Simulation summary

| formula | space group | functional | formation energy [eV/atom] |
|---|---|---|---|
| Mg2TaO4 | P1 | r2SCAN | -2.90 |